Calculated properties

With r²SCAN, we obtain for diffusion of the interstitial H along the (011) twin boundary in C54 TiSi2 (with a the shortest axis and c the longest) (remark: not checked against measurements) a defect segregation energy with respect to bulk TiSi2 (negative = bound) of -0.45 eV.